Simulation summary

V5CoPt4 [P4/mmm] was studied in PBEsol, where its DOS within ~0.2 eV of EF equals 0.852 states/eV per atom, its Hill shear modulus equals 142.5 GPa, its VRH-averaged elastic modulus E equals 362.8 GPa, its C11 equals 552.0 GPa, its C12 equals 91.90 GPa and its C13 equals 166.0 GPa.

Within HSE06, a (100)-oriented Sc2Pd2Ag surface [P4/mbm] (7.3 Å film) (remark: doubtful) is found to have a DOS within ~0.2 eV of EF of 0.839 states/eV per atom.

Within r2SCAN, a (101)-oriented PtPd2Al surface [I4/mcm] (6.7 Å film) is found to have a DOS within ~0.2 eV of EF of 0.599 states/eV per atom.

a (100)-oriented Pt4Zn3Ga surface [I4/mmm] (4.0 Å film) was studied in PBEsol, where its vacuum work function equals 4.92 eV.